{"formula": "Ti3Fe4Si4", "sg": "Immm", "xc": "r2SCAN", "average volume of titanium atoms by Bader partitioning [Å^3]": 10.1, "average volume of iron atoms by Bader partitioning [Å^3]": 12.8, "average volume of silicon atoms by Bader partitioning [Å^3]": 16.2}